Calculations on tetragonal Al8 Ni5 Pt5 Ti1 Zn1 in I-4m2 with DFT-r2SCAN yield a net magnetic moment μ of 0.0 μ_B/atom.
With DFT-HSE06, we obtain for tetragonal La1 O1 Sb1 Zn1 in P4/nmm a net magnetic moment μ of 0.0 μ_B/atom.
Calculations on cubic In1 Mg1 Ni1 in F-43m with DFT-r2SCAN yield a net magnetic moment μ of 0.0 μ_B/atom.
With r2SCAN+rVV10, we obtain for orthorhombic Cu2 K1 La1 S6 Sb2 in Pmn2_1 a net magnetic moment μ of 0.0 μ_B/atom.
With r2SCAN+rVV10, we obtain for rhombohedral Al2 As2 Ca1 in R-3m a net magnetic moment μ of 0.0 μ_B/atom.
With DFT-HSE06, we obtain for monoclinic Ba2 Cu2 Se5 Th1 in C2/m a net magnetic moment μ of 0.0 μ_B/atom.
With DFT-r2SCAN, we obtain for monoclinic Co2 Ir3 in C2/m a net magnetic moment μ of 0.8 μ_B/atom.
Calculations on orthorhombic Se3 Sr1 Te1 in P2_12_12_1 with r2SCAN+rVV10 yield a net magnetic moment μ of 0.0 μ_B/atom.
Calculations on hexagonal Mo3 O8 Zn2 in P6_3mc with r2SCAN+U yield a net magnetic moment μ of 0.0 μ_B/atom.
With r2SCAN+rVV10, we obtain for orthorhombic CdSnN2 (cadmium tin nitride) in Pna2_1 a net magnetic moment μ of 0.0 μ_B/atom.
Calculations on orthorhombic Mg8 O32 S7 Te1 in Cmm2 with DFT-PBEsol yield a net magnetic moment μ of 0.0 μ_B/atom.
Calculations on monoclinic Au3 Mg2 O6 Ta1 in C2/m with DFT-r2SCAN yield a net magnetic moment μ of 0.0 μ_B/atom.
Calculations on tetragonal Sb2O5 (antimonic oxide) in P4_2/mnm with DFT-HSE06 yield a net magnetic moment μ of 0.0 μ_B/atom.
Calculations on trigonal Li1 Mn2 Si2 Te6 in P-31c with DFT-r2SCAN yield a net magnetic moment μ of 0.8 μ_B/atom.
With r2SCAN+rVV10, we obtain for hexagonal Au1 Cs2 in P6_3/mmc (remark: the magnetic order is undecided) a net magnetic moment μ of 0.2 μ_B/atom.
With DFT-r2SCAN, we obtain for monoclinic Ge6 N8 Te4 Zr25 in C2/m (remark: the magnetic order is undecided) a net magnetic moment μ of 0.0 μ_B/atom.
Calculations on tetragonal C1 O1 Ti2 in I4_1/amd with DFT-r2SCAN yield a net magnetic moment μ of 0.0 μ_B/atom.
With DFT-r2SCAN, we obtain for Gd4HfN5 in R-3m (remark: the magnetic order is undecided) a net magnetic moment μ of 0.0 μ_B/atom.
Calculations on tetragonal La2O3 (lanthanum sesquioxide) in P4_2/nmc with DFT-r2SCAN yield a net magnetic moment μ of 0.0 μ_B/atom.
Calculations on orthorhombic BaGa4Se7 (BGSe) in Pmn2_1 with r2SCAN+rVV10 yield a net magnetic moment μ of 0.0 μ_B/atom.
With DFT-r2SCAN, we obtain for KW19N30 in P-6 a net magnetic moment μ of 0.0 μ_B/atom.
With r2SCAN+U, we obtain for orthorhombic Al2 Cu2 O5 in Pna2_1 a net magnetic moment μ of 0.0 μ_B/atom.
With DFT-r2SCAN, we obtain for Ag3AsS3 in P213 a net magnetic moment μ of 0.0 μ_B/atom.
With DFT-r2SCAN, we obtain for Ba5Sn4O13 in P4/mmm a net magnetic moment μ of 0.0 μ_B/atom.
With DFT-r2SCAN, we obtain for tetragonal Mg2 N5 Zr3 in I4/mmm a net magnetic moment μ of 0.0 μ_B/atom.
Calculations on orthorhombic Ba3 Cs1 Hf1 O13 Pt1 Rb1 Ta2 in Cmcm with r2SCAN+rVV10 yield a net magnetic moment μ of 0.0 μ_B/atom.
Calculations on rhombohedral F48 Ge1 Mg7 Sn8 in R-3 with DFT-r2SCAN yield a net magnetic moment μ of 0.0 μ_B/atom.
With r2SCAN+rVV10, we obtain for triclinic Bi2 Cd3 F10 O1 in P1 a net magnetic moment μ of 0.0 μ_B/atom.
With r2SCAN+rVV10, we obtain for rhombohedral Na1 Nb1 Te2 in R3m a net magnetic moment μ of 0.0 μ_B/atom.
With r2SCAN+rVV10, we obtain for hexagonal Ag1 K1 Te1 in P6_3/mmc a net magnetic moment μ of 0.0 μ_B/atom.
With DFT-r2SCAN, we obtain for orthorhombic In2 Ni1 in Fddd a net magnetic moment μ of 0.0 μ_B/atom.
Calculations on monoclinic Al24 Ge4 O48 Tc1 Zr1 in P2 with DFT-r2SCAN (remark: the magnetic order is undecided) yield a net magnetic moment μ of 0.0 μ_B/atom.